Simulation summary

| Formula | Space group | Functional | Volume [Å³ per atom] |
|---|---|---|---|
| Bi$_{8}$SiF$_{6}$ | P422 | r²SCAN | 25.7 |
| Nb2BS | P63/mmc | r²SCAN | 14.2 |